* hydroxylated α-cristobalite SiO₂(101) with 4.9 single silanols per nm², reaction O-SbCl2* + H2S → O-SbCl(SH)* + HCl (co-reactant's ligand exchange; following O-H* + SbCl3 → O-SbCl2* + HCl; the grafted Sb is bonded to one O of the surface), lateral cell area of 1.63 nm²: HSE06-D3(BJ)//r2SCAN+rVV10 (remark: not checked against measurements) E_ads before reaction (negative = bound) -0.50 eV, reaction energy after desorption of the gaseous product, relative to the separated reactants 0.28 eV, reaction energy ΔE, separated reactants → separated products, at the most favorable site found 0.18 eV, reaction energy ΔE, separated reactants → adsorbed products (before desorption) -0.02 eV, desorption energy of the gas-phase product 0.30 eV